DFT results

compound	space group	system	functional	remark	result
hexagonal In2Mg3Ca3	P-62m	neutral antisite Mg on the In sublattice, 24-atom supercell, elemental reference states	LDA	doubtful: it includes the strain energy of another functional's geometry	defect formation energy 0.99 eV
orthorhombic AlNb4C2	Cmcm	Sn substitutional on Al, substitution level 1/4	HISS	-	density of states within about 0.4 eV of the Fermi level 0.317 states/eV per atom
orthorhombic MoWTi2Se8	Imm2	Pb substitutional on Ti, substitution level 1/4	r²SCAN+rVV10	-	density of states within about 0.4 eV of the Fermi level 0.338 states/eV per atom
hexagonal Te2Se	P63mc	2D sheet, 2L	r²SCAN+D3(BJ)	-	calculated band gap 0.56 eV
rhombohedral In7P6Sb	R3m	neutral interstitial Sb, calculated in a cell of 42 atoms	r2SCAN	-	largest shift of a host atom 0.842 Å
tetragonal PdRh2La2	P4/mbm	(101) facet, t_film = 6.9 Å	MS-B86bl	doubtful: it includes the strain energy of another functional's geometry	surface energy 0.95 J/m²
AgAl6	R-3m	neutral Al vacancy (site 3 of 3), 28-atom cell	HSE06	-	density of states within about 0.4 eV of the Fermi level 0.310 states/eV per atom
monoclinic Nb3TaP4	Cm	neutral vacancy on the Nb sublattice (site 1 of 3), calculated in a cell of 24 atoms	optB88-vdW	-	calculated gap between filled and empty levels 0.000 eV
orthorhombic ZnCa2O3	Cmc21	-	PBEsol	-	energy of formation -2.43 eV per atom
rhombohedral GaIn3Te4	R-3m	(11-20) facet, t_film = 4.3 Å	r2SCAN	-	electron affinity 4.63 eV
La4GeBiTe2	P2/m	-	r²SCAN+SOC	-	density of states within about 0.4 eV of the Fermi level 0.340 states/eV per atom
tetragonal ZrScSi	P4/nmm	(100) facet, t_film = 8.0 Å	WC	-	density of states within about 0.2 eV of the Fermi level 0.972 states/eV per atom
Cs2RbFeF6	Fm-3m	(110) surface, 13.0 Å film	LDA	-	net moment 0.50 μB per atom
cobaltite (cobalt arsenic sulfide)	-	(010) facet, t_film = 16.5 Å	r²SCAN+rVV10	-	electron affinity 4.80 eV
hexagonal PtTi6Te2	P-62m	(10-10) facet, t_film = 18.7 Å	HSE06	-	calculated band gap 0.00 eV
tetragonal Zn3NbTi2	P4/mmm	Ta substitutional on Ti, substitution level 1/8	r2SCAN	-	lattice constant a 2.832 Å; lattice constant c 11.55 Å; mean distance from the doped site to its 12 nearest neighbours 2.795 Å; change in volume per atom 0.218 %
orthorhombic WCr2MnO8	Cmmm	-	PBEsol	not the ground state	density of states within about 0.4 eV of the Fermi level 0.440 states/eV per atom; spin polarisation near the Fermi level 44.28 %; shear modulus (Hill average) 96.43 GPa; Young's modulus (Hill average) 251.2 GPa; largest spin moment on one atom 2.766 μB; Poisson's ratio (Hill average) 0.302
Sn2SSe3	Cm	sheet, 2 layers	HSE06+D3	-	mean distance to the nearest neighbour 2.636 Å; height between the outermost atoms 9.511 Å; mean spacing of the layers 6.350 Å
monoclinic zirconium oxide	P21/c	W substitutional on Zr, substitution level 1/8	r2SCAN	-	net spin moment of the cell 2 μB
tetragonal InTl4Br5	I4/m	-	PET-MAD-S 1.6 (machine-learned potential)	-	elastic constant C44 1.25 GPa; Poisson's ratio (Hill average) 0.382; longitudinal speed of sound in a polycrystal 2.066 km/s; transverse speed of sound in a polycrystal 0.903 km/s; elastic Debye temperature 91.16 K
hexagonal close-packed ruthenium metal	-	(10-11) facet, t_film = 6.1 Å	LDA	doubtful: it includes the strain energy of another functional's geometry	surface energy 3.57 J/m²
orthorhombic In3Zr5	Fmmm	(110) facet, t_film = 5.1 Å	HSE12	-	calculated band gap 0.00 eV
monoclinic BiCaS2Br	C2/m	(110) facet, t_film = 7.7 Å	PBEsol	-	ionization potential 6.00 eV
rhombohedral ZrGe2N4	R3m	Sb substitutional on Ge (3-fold site), substitution level 1/8	PBEsol	-	substitution energy 1.49 eV